According to DFT (PBEsol), Ba1 Se4 W1 (I41/amd, tetragonal) (biaxially strained by -1% in the (001) plane) has a volume per atom of 34 Å3/atom. According to rigid-ion Morse (force field), Ca1 Mg1 O2 (R-3m, rhombohedral) (biaxially strained by -2.4% in the (0001) plane) has a volume per atom of 11 Å3/atom. According to DFT (PBEsol), Mo1 S6 Se2 Sn3 (C2/m, monoclinic) has a volume per atom of 23 Å3/atom. According to HISS, Cl2 Cs1 (C2/m, monoclinic) has a volume per atom of 43 Å3/atom. According to HISS, Ga1 Pt2 Sc1 (I-4m2, tetragonal) has a volume per atom of 16 Å3/atom. At the r2SCAN meta-GGA level, Ni4 Sb1 Zn1 (C2/m, monoclinic) shows a volume per atom of 12 Å3/atom. At the DFT (PBEsol) level, Mo3As (Pm-3n) shows a volume per atom of 15 Å3/atom. According to r2SCAN meta-GGA, C1 N3 Ti3 V1 (P4mm, tetragonal) has a volume per atom of 9 Å3/atom.